First-principles data

formula & symmetry & system & theory & remark & result \\
\hline
tetragonal iron monosulfide & P4/nmm, No. 129 & two-dimensional (2D) nanosheet, thickness 1 layer & PBE+D3(BJ) & - & mean nearest-neighbor separation 2.173 angstrom; thickness d from the bottommost to the topmost atom 2.474 angstrom; lattice parameter along the a axis 3.573 angstrom \\
rhombohedral magnesium hafnate & R3c, No. 161 & - & PBE & doubtful & mean nearest-neighbor separation 2.044 angstrom \\